Ti3CoNi4Si4 (#6)
functional: r2SCAN
average volume per atom: 12 Å³/atom